Computed values

An O atom (bonded to 1 In and 2 Ga; 3.69 Å from the defect) at an O vacancy holding one H (charge -1; as H on metal; the missing O was bonded to 1 In and 3 Ga; nearest metals Ga at 1.4 Å, Ga at 2.0 Å, Ga at 2.3 Å, In at 3.1 Å and Ga at 3.3 Å) in amorphous In-Ga oxide (In:Ga = 1:2) was studied in DFT (r2SCAN) (remark: such values missed their lab check; a learned potential made the glass; metals trap two of the electrons, and in HSE06 such forms are almost never as stable as charge +1), where its C_Q(¹⁷O) equals 5.03 MHz and its η (EFG) equals 0.70.
An O atom (bonded to 2 In and 1 Ga at 1.83 to 2.12 Å) in amorphous indium gallium zinc oxide with an atomic ratio of In:Ga:Zn = 3:1:1 (defect-free, quenched sample 5) was studied in r2SCAN with semicore states (remark: such values missed their lab check; a learned potential made the glass), where its C_Q(¹⁷O) equals 2.94 MHz.
An O atom (bonded to 4 Zn; 2.90 Å from the defect) at an O vacancy holding one H (charge +1; as H on metal; the missing O was bonded to 1 In and 3 Zn; nearest metals Zn at 1.7 Å, Zn at 2.2 Å, In at 2.2 Å, Zn at 2.5 Å and Zn at 3.2 Å) in In-Zn-O in the amorphous phase (In:Zn at. ratio 1:3) was studied in HSE06 on r2SCAN geometries (remark: such values missed their lab check; a learned potential made the glass), where its C_Q(¹⁷O) equals -2.76 MHz.
An O atom (bonded to 1 Ga and 3 Zn; 3.25 Å from the defect) at an O vacancy holding one H (charge -1; as H on metal; the missing O was bonded to 4 Zn; nearest metals Zn at 1.7 Å, Zn at 2.0 Å, Zn at 2.3 Å, Zn at 2.7 Å and Zn at 3.3 Å) in Ga-Zn-O in the amorphous phase (Ga:Zn at. ratio 1:2) was studied in DFT (r2SCAN) (remark: such values missed their lab check; a learned potential made the glass; it may ionize in a larger cell; metals trap two of the electrons, and in HSE06 such forms are almost never as stable as charge +1; includes a lasting rearrangement of the glass), where its C_Q(¹⁷O) equals -3.33 MHz and its η (EFG) equals 0.71.
An O atom (bonded to 2 In and 2 Zn at 1.95 to 2.16 Å) in amorphous indium gallium zinc oxide with an atomic ratio of In:Ga:Zn = 5:1:6 (defect-free, quenched sample 5) was studied in LAK on r2SCAN geometries (remark: such values missed their lab check; a learned potential made the glass), where its C_Q(¹⁷O) equals 0.70 MHz.
An O atom (bonded to 1 Ga and 2 Zn; 3.44 Å from the defect) at an O vacancy (charge 0; the missing O was bonded to 4 Zn; nearest metals Zn at 1.3 Å, Zn at 1.7 Å, Zn at 1.8 Å, Zn at 2.9 Å and Zn at 3.5 Å) in Ga-Zn-O in the amorphous phase (Ga:Zn at. ratio 1:5) was studied in DFT (r2SCAN) (remark: such values missed their lab check; a learned potential made the glass), where its C_Q(¹⁷O) equals 5.06 MHz and its η (EFG) equals 0.37.
Within LAK on r2SCAN geometries, an O atom (bonded to 3 In and 1 Zn at 2.02 to 2.19 Å) in In-Zn-O in the amorphous phase (In:Zn at. ratio 2:1) (defect-free, quenched sample 6) (remark: such values missed their lab check; a learned potential made the glass; the sign means little, as η is near 1) is found to have a C_Q(¹⁷O) of -1.59 MHz.
Within LAK on r2SCAN geometries, an O atom (bonded to 2 In, 1 Ga and 1 Zn at 1.95 to 2.49 Å) in amorphous indium gallium zinc oxide with an atomic ratio of In:Ga:Zn = 2:1:3 (defect-free, quenched sample 3) (remark: such values missed their lab check; a learned potential made the glass; the sign means little, as η is near 1) is found to have a C_Q(¹⁷O) of 2.85 MHz.
Within DFT (r2SCAN), an O atom (bonded to 3 In and 1 Zn; 3.83 Å from the defect) at an O vacancy with one H 2.8 Å away (charge -1; as H on metal; the missing O was bonded to 1 In, 1 Ga and 2 Zn; the metals nearest to the vacant site are Ga at 1.5 Å, In at 1.8 Å, Zn at 2.7 Å, Zn at 2.9 Å and Zn at 3.0 Å) in amorphous indium gallium zinc oxide with an atomic ratio of In:Ga:Zn = 3:1:2 (remark: such values missed their lab check; a learned potential made the glass; it may ionize in a larger cell; metals trap two of the electrons, and in HSE06 such forms are almost never as stable as charge +1) is found to have a C_Q(¹⁷O) of 3.77 MHz and a η (EFG) of 0.84.
An O atom (bonded to 3 Ga at 1.87 to 2.07 Å) in amorphous Ga-Zn oxide (Ga:Zn = 5:1) (defect-free, quenched sample 6) was studied in LAK on r2SCAN geometries (remark: such values missed their lab check; a learned potential made the glass), where its C_Q(¹⁷O) equals 3.71 MHz.
An O atom (bonded to 1 Ga and 2 Zn; 3.23 Å from the defect) at interstitial H (charge -1; as a hydroxyl; nearest metals Ga at 2.4 Å, Ga at 2.5 Å, Ga at 2.6 Å, Ga at 2.8 Å and Zn at 3.0 Å) in amorphous Ga-Zn oxide (Ga:Zn = 2:1) was studied in LAK on r2SCAN geometries (remark: such values missed their lab check; a learned potential made the glass; metals trap two of the electrons; includes a lasting rearrangement of the glass; the sign means little, as η is near 1), where its C_Q(¹⁷O) equals -4.09 MHz.
An O atom (bonded to 3 In and 1 Zn at 2.08 to 2.32 Å) in In-Zn-O in the amorphous phase (In:Zn at. ratio 5:1) (defect-free, quenched sample 7) was studied in r2SCAN with semicore states (remark: such values missed their lab check; a learned potential made the glass), where its C_Q(¹⁷O) equals 1.81 MHz.
Within HSE06 on r2SCAN geometries, an O atom (bonded to 1 In and 3 Zn; 3.44 Å from the defect) at an O vacancy (charge +2; the missing O was bonded to 2 In and 2 Zn; nearest metals Zn at 2.3 Å, Zn at 2.3 Å, In at 2.7 Å, In at 3.0 Å and Zn at 3.0 Å) in amorphous In-Zn oxide (In:Zn = 1:2) (remark: such values missed their lab check; a learned potential made the glass) is found to have a C_Q(¹⁷O) of -2.36 MHz.
An O atom (bonded to 2 Ga and 1 Zn; 3.18 Å from the defect) at an O vacancy holding one H (charge +1; as H on metal; the missing O was bonded to 1 Ga and 2 Zn; nearest metals Zn at 2.0 Å, Ga at 2.1 Å, Zn at 2.3 Å, Ga at 2.9 Å and Ga at 3.2 Å) in amorphous Ga-Zn oxide (Ga:Zn = 1:1) was studied in DFT (r2SCAN) (remark: such values missed their lab check; a learned potential made the glass), where its C_Q(¹⁷O) equals -3.63 MHz and its η (EFG) equals 0.56.
An O atom (bonded to 2 In and 1 Zn; 3.50 Å from the defect) at interstitial H (charge +1; as a hydroxyl; nearest metals Zn at 2.4 Å, Zn at 2.4 Å, Zn at 2.7 Å, In at 2.8 Å and Ga at 2.9 Å) in low-density amorphous InGaZnO4 (5.24 g/cm³) was studied in HSE06 on r2SCAN geometries (remark: such values missed their lab check; a learned potential made the glass; includes a lasting rearrangement of the glass), where its C_Q(¹⁷O) equals 6.54 MHz.
An O atom (bonded to 3 Ga at 1.82 to 1.93 Å) (the lower in coupling of 2 such) in amorphous Ga2O3 (defect-free, quenched sample 8) was studied in LAK on r2SCAN geometries (remark: such values missed their lab check; a learned potential made the glass; the sign means little, as η is near 1), where its C_Q(¹⁷O) equals 3.91 MHz.
Within LAK on r2SCAN geometries, an O atom (bonded to 4 In; to 3 In without the defect; 3.74 Å from the defect) at interstitial H (charge -1; as a hydroxyl; nearest metals In at 2.6 Å, In at 2.7 Å, In at 2.9 Å, In at 3.2 Å and In at 3.2 Å) in In2O3 in the amorphous phase (remark: such values missed their lab check; a learned potential made the glass; metals trap two of the electrons, and in HSE06 such forms are almost never as stable as charge +1; includes a lasting rearrangement of the glass) is found to have a C_Q(¹⁷O) of 3.73 MHz.
Within LAK on r2SCAN geometries, an O atom (bonded to 4 In; 2.91 Å from the defect) at interstitial H (charge -1; as H on metal; nearest metals In at 1.8 Å, In at 1.9 Å, Ga at 2.8 Å, In at 3.1 Å and In at 3.4 Å) in In-Ga-O in the amorphous phase (In:Ga at. ratio 3:1) (remark: such values missed their lab check; a learned potential made the glass; usually not the lowest form at this charge) is found to have a C_Q(¹⁷O) of 2.32 MHz.
Within r2SCAN with semicore states, an O atom (bonded to 1 In and 3 Ga at 1.87 to 2.44 Å) in In-Ga-O in the amorphous phase (In:Ga at. ratio 2:1) (defect-free, quenched sample 7) (remark: such values missed their lab check; a learned potential made the glass) is found to have a C_Q(¹⁷O) of 2.39 MHz.
Within LAK on r2SCAN geometries, an O atom (bonded to 2 Ga and 1 Zn; 2.81 Å from the defect) at an O vacancy holding two H (charge 0; as two H on metals; the missing O was bonded to 2 Ga and 1 Zn; nearest metals Ga at 1.8 Å, Ga at 1.9 Å, Zn at 2.5 Å, Ga at 2.6 Å and Zn at 3.2 Å) in amorphous indium gallium zinc oxide with an atomic ratio of In:Ga:Zn = 1:3:6 (remark: such values missed their lab check; a learned potential made the glass) is found to have a C_Q(¹⁷O) of 4.60 MHz.
Within r2SCAN with semicore states, an O atom (bonded to 2 In and 1 Zn at 1.92 to 2.13 Å) in amorphous indium gallium zinc oxide with an atomic ratio of In:Ga:Zn = 2:1:2 (defect-free, quenched sample 6) (remark: such values missed their lab check; a learned potential made the glass) is found to have a C_Q(¹⁷O) of 2.85 MHz.
An O atom (bonded to 1 In, 1 Ga and 1 Zn; 2.81 Å from the defect) at interstitial H (charge +1; as a hydroxyl; nearest metals Ga at 2.4 Å, Ga at 2.6 Å, In at 2.6 Å, Zn at 2.8 Å and In at 3.3 Å) in amorphous indium gallium zinc oxide with an atomic ratio of In:Ga:Zn = 1:4:1 was studied in DFT (r2SCAN) (remark: such values missed their lab check; a learned potential made the glass; includes a lasting rearrangement of the glass), where its C_Q(¹⁷O) equals 4.53 MHz and its η (EFG) equals 0.25.
Within LAK on r2SCAN geometries, an O atom (bonded to 1 In, 1 Ga and 1 Zn at 1.84 to 2.05 Å) in amorphous indium gallium zinc oxide with an atomic ratio of In:Ga:Zn = 3:2:1 (defect-free, quenched sample 6) (remark: such values missed their lab check; a learned potential made the glass) is found to have a C_Q(¹⁷O) of 4.94 MHz.
An O atom (bonded to 2 In and 1 Zn; to 2 In, 1 Ga and 1 Zn without the defect; 2.24 Å from the defect) at an O vacancy (charge +2; the missing O was bonded to 2 In and 2 Zn; nearest metals In at 1.8 Å, Zn at 2.0 Å, Zn at 2.3 Å, In at 3.0 Å and Ga at 3.3 Å) in amorphous In-Ga-Zn oxide (In:Ga:Zn = 2:3:1) was studied in HSE06 on r2SCAN geometries (remark: such values missed their lab check; a learned potential made the glass), where its C_Q(¹⁷O) equals 5.91 MHz.